DFT results

Within r²SCAN+rVV10, the reaction P (adatom) + As (top layer) → P (top layer) + As (adatom) (an adatom's exchange into the top layer) on clean AlAs(110) (1.36 nm² cell) is found to have a Bader charge of the reacting P atom at the transition state of -1.53 e and a Bader charge of the reacting As atom at the transition state of -0.55 e.